Boltzmann equation in r2SCAN+rVV10 gives Cu2BeSnTe4 [I-4] a κL anisotropy (max/min) at 300 K from the r²SCAN phonon BTE of 1.17, a lowest directional κL at 300 K (r2SCAN, phonon BTE) of 8.34 W/mK, a mode-averaged phonon linewidth normalized by frequency at 300 K in r2SCAN with van der Waals corrections of 1.0 % and an average lattice thermal conductivity at 300 K from the Boltzmann transport equation with r2SCAN of 9.31 W/mK.